{"compound": "Sn_Mo defect in a free-standing 2H-MoTe2 monolayer", "method": "rev-vdW-DF2", "remark": "a lower bound, as the guest's own compounds aren't counted; not checked against measurements", "formation energy of the neutral defect (Mo-rich, Sn from α-Sn) [eV]": 3.10, "formation energy of the neutral defect (Te-rich, Sn from α-Sn) [eV]": 2.57}
{"compound": "hydroxyl-covered (0001) face of alpha-Al2O3 bearing 15.3 bridged OH groups per square nanometre", "system": "C atom (in C3H8AlO2; bonded to H, O and 2 C) of the adsorbed product of the step O-AlMe(OiPr)* + H2O → O-Al(OH)(OiPr)* + CH4 (earlier: AlMe2(OiPr) monomer binds at O-H and loses Me as CH4), θ = 0.73 nm⁻²", "method": "HSE06 ΔSCF on r²SCAN+rVV10 geometries", "remark": "not checked against measurements; the product may have lower forms", "C 1s XPS chemical shift vs. C bonded to H, O and 2 C in gaseous dimethylaluminium isopropoxide [eV]": -1.39}
{"compound": "polar orthorhombic (Pca21) ZrO2", "system": "(111) growth plane, -3% biaxial strain", "method": "PBEsol", "remark": "not checked against measurements", "a [Å]": 5.187, "b [Å]": 5.001, "lattice constant c [Å]": 5.024}
{"compound": "CH2COH(a) → CH2CO(a) + H(a) on the Ir(111) facet", "method": "RPBE//rev-vdW-DF2", "intrinsic activation energy of the surface step, from the adsorbed reactant [eV]": 0.69}
{"compound": "amorphous mixed oxide of indium, gallium and zinc in the atomic proportions 1:2:1", "system": "Zn atom (bonded to 4 O; 3.62 Å from the defect) at an O vacancy holding two H (charge +2; as one H on metal and a hydroxyl; the missing O was bonded to 1 In, 2 Ga and 1 Zn; nearest metals Ga at 1.7 Å, Ga at 2.2 Å, In at 2.4 Å, Zn at 2.5 Å and Zn at 3.6 Å)", "method": "HSE06 on r²SCAN geometries", "remark": "such values missed their lab check; a learned potential made the glass", "nuclear quadrupole coupling constant C_Q of ⁶⁷Zn [MHz]": -22.2}
{"compound": "glassy In2O3", "system": "In atom (bonded to 5 O at 2.08 to 2.27 Å), undefected host, quenched structure no. 4", "method": "r2SCAN", "remark": "such values missed their lab check, which had only other elements; a learned potential made the glass", "¹¹⁵In C_Q [MHz]": -190, "electric field gradient asymmetry parameter": 0.31}
{"compound": "dried a-SiO2 slab with a free OH coverage of 1.4 nm⁻² and strained Si exposed at the surface", "system": "C atom (in C2H5S; bonded to 3 H and C) of reacted EtSH (split into C2H5S (on Si) and H (on O)), θ = 0.69 nm⁻²", "method": "r²SCAN+rVV10", "remark": "one small patch, and a learned potential made the glass; the surface is metastable, as it has a lower form; other products may be lower", "length of the C–H bond [Å]": 1.09, "d_C-C [Å]": 1.51, "vertical position with respect to the top non-H surface atom prior to adsorption [Å]": -0.8}
{"compound": "Cl-doped amorphous In-Ga-O (one Cl_O, In:Ga = 1:1)", "system": "n-type limit (EF at the CBM), chemical potentials set by ½Cl2 and ½O2, original first shell of the O site: Ga at 2.02 Å, In at 2.09, 2.17 and 2.33 Å", "method": "HISS", "remark": "a learned potential made the glass; not checked against measurements; one site in one model", "E^f (q = +1) [eV]": 2.92}